First-principles data

HSE06 hybrid DFT gives PbSi2O6 (P-31m) a calculated Eg of 2.74 eV.
r2SCAN meta-GGA predicts that Ir3Au2B2 (P63/mmc) has a calculated Eg of 0.00 eV.
HSE06 hybrid DFT gives Sb2AsSe2 (C2/m) a calculated Eg of 0.36 eV.
r2SCAN+rVV10 predicts that CuHgBeAlTe4 (P2221) has a calculated Eg of 1.13 eV.
r2SCAN+rVV10 predicts that Cs4TaV2PN8 (I-42d) has a calculated Eg of 1.44 eV.
r2SCAN meta-GGA predicts that V9Mn8Fe2 (R-3m) has a calculated Eg of 0.00 eV.
r2SCAN meta-GGA predicts that Ir6BeGa4Si (P4mm) has a calculated Eg of 0.00 eV.
r2SCAN meta-GGA gives K6SeS2 (Immm) a calculated Eg of 2.65 eV.
HSE06 hybrid DFT predicts that ZrNbGe (P4/nmm) has a calculated Eg of 0.00 eV.
HSE06 hybrid DFT gives GaCrV2O6 (R3) a calculated Eg of 3.00 eV.
HSE06 hybrid DFT gives LiInSn2N4 (I-42m) a calculated Eg of 1.46 eV.
r2SCAN meta-GGA predicts that K2Mo2O7 (P-1) has a calculated Eg of 3.81 eV.
HSE06 hybrid DFT gives Al4CO4 (I-4) a calculated Eg of 4.54 eV.
r2SCAN+U predicts that NiGe(OH)6 (P21) has a calculated Eg of 4.52 eV.
HSE06 hybrid DFT predicts that Ti(CN2)2 (Pbcn) has a calculated Eg of 2.57 eV.
r2SCAN meta-GGA gives Ti2SnN (Cmcm) a calculated Eg of 0.00 eV.
an optimally tuned hybrid with spin-orbit coupling gives SrBiSbO6 (P312) a calculated Eg of 4.12 eV.
r2SCAN meta-GGA gives YTa3N6 (P21/m) a calculated Eg of 0.54 eV.
HSE06 hybrid DFT predicts that NiTi4O10 (I41/a) has a calculated Eg of 2.36 eV.
DD-r2SCANH with spin-orbit coupling predicts that YCuI4 (P4/nbm) has a calculated Eg of 3.19 eV.
HSE06 hybrid DFT predicts that Rb2MgSiS4 (Fddd) has a calculated Eg of 4.30 eV.
HSE06 hybrid DFT gives Li2HgCl4 (Fd-3m) a calculated Eg of 3.77 eV.
HSE06 hybrid DFT gives Zr6GeTa2O18 (C2/c) a calculated Eg of 3.51 eV.
HSE06+D3 gives WSbAsSe2 (Pca21) a calculated Eg of 0.97 eV.
r2SCAN+U gives Li3Co2Mn3O8 (Fmm2) a calculated Eg of 0.93 eV.
HSE06 hybrid DFT gives CuTe2O4Br (Pca21) a calculated Eg of 3.22 eV.
HSE06 with spin-orbit coupling gives RbTh2P3 (P-3m1) a calculated Eg of 1.37 eV.
HSE06 hybrid DFT gives TlTa7O19 (P-6c2) a calculated Eg of 2.46 eV.
r2SCAN meta-GGA predicts that Hf12Co15Al32 (P4/mmm) has a calculated Eg of 0.00 eV.
r2SCAN meta-GGA predicts that Hf3Bi2N2 (R-3m) has a calculated Eg of 0.00 eV.
HSE06 hybrid DFT gives RaAgBiTe3 (Cmcm) a calculated Eg of 1.63 eV.
HSE06 hybrid DFT gives Hg8Cd7PdO16 (P-1) a calculated Eg of 1.62 eV.